First-principles data

[HSE] Mg3CdTe4 in P-43m, H dopant on a Te site (HTe), ordered alloy: distance from the H atom to its nearest neighbour, Mg (charge +1) = 1.91 Å, displacement of the H atom from the lattice site (charge +1) = 1.03 Å, distance from the H atom to its nearest neighbour, Mg (charge -1) = 1.85 Å, displacement of the H atom from the lattice site (charge -1) = 1.58 Å